Q: What does G0W0 from HSE06 with spin-orbit coupling give for RbHg2Cd2As3 in Pmmm (start: HSE06)?
A: The G0W0 class margin is 0.11 eV, the E_inv (G0W0, negative for inverted bands) is -0.11 eV and the lasting inversion energy E_inv at the G_0W_0 level is -0.11 eV.

Task: estimate the G0W0 from HSE06 with spin-orbit coupling result for CaSn2As2 in R-3m (start: HSE06).
Answer: G0W0 class margin 0.01 eV, E_inv (G0W0, negative for inverted bands) 0.01 eV and lasting inversion energy E_inv at the G_0W_0 level 0.01 eV

Task: estimate the G0W0 from HSE06 with spin-orbit coupling result for antimony arsenide in C2/m (start: HSE06).
Answer: G0W0 class margin 0.34 eV, E_inv (G0W0, negative for inverted bands) -0.34 eV and lasting inversion energy E_inv at the G_0W_0 level -0.34 eV

Task: estimate the G0W0 from HSE06 with spin-orbit coupling result for NaHgAs in Pnma (start: HSE06).
Answer: G0W0 class margin 0.74 eV, E_inv (G0W0, negative for inverted bands) -0.74 eV and lasting inversion energy E_inv at the G_0W_0 level -0.74 eV

Q: What does G0W0 from HSE06 with spin-orbit coupling give for Sb2Po2Te in R-3m (start: HSE06)?
A: The G0W0 class margin is 0.51 eV, the E_inv (G0W0, negative for inverted bands) is -0.78 eV and the lasting inversion energy E_inv at the G_0W_0 level is -0.51 eV.

Q: What does G0W0 from HSE06 with spin-orbit coupling give for Pb2PoS in P6_3/mmc (start: HSE06)?
A: The G0W0 class margin is 0.45 eV, the E_inv (G0W0, negative for inverted bands) is -0.50 eV and the lasting inversion energy E_inv at the G_0W_0 level is -0.45 eV.

Task: estimate the G0W0's levels and their symmetry (from r2SCAN, with HSE06's spin-orbit coupling) result for CdGaBiSe in P6_3mc (start: r²SCAN).
Answer: G0W0 class margin 0.75 eV and E_inv (G0W0, negative for inverted bands) -0.75 eV

Q: What does G0W0 from HSE06 with spin-orbit coupling give for zinc tin arsenide in R3m (start: HSE06)?
A: The G0W0 class margin is 0.12 eV, the E_inv (G0W0, negative for inverted bands) is -0.12 eV and the lasting inversion energy E_inv at the G_0W_0 level is -0.12 eV.

Task: estimate the G0W0 from HSE06 with spin-orbit coupling result for Sn2Sb2Te5 in P-3m1 (start: HSE06).
Answer: G0W0 class margin 0.53 eV, E_inv (G0W0, negative for inverted bands) -1.10 eV and lasting inversion energy E_inv at the G_0W_0 level -0.53 eV

Q: What does G0W0 from HSE06 with spin-orbit coupling give for SrAuSb in P6_3/mmc (start: HSE06)?
A: The G0W0 class margin is 0.72 eV, the E_inv (G0W0, negative for inverted bands) is -0.72 eV and the lasting inversion energy E_inv at the G_0W_0 level is -0.72 eV.

Q: What does G0W0 from HSE06 with spin-orbit coupling give for MgHg7Te8 in F-43m (start: HSE06)?
A: The G0W0 class margin is 0.09 eV and the E_inv (G0W0, negative for inverted bands) is 0.09 eV.

Task: estimate the G0W0 from HSE06 with spin-orbit coupling result for Ba2Ge in Pnma (start: HSE06).
Answer: G0W0 class margin 0.15 eV and E_inv (G0W0, negative for inverted bands) 0.15 eV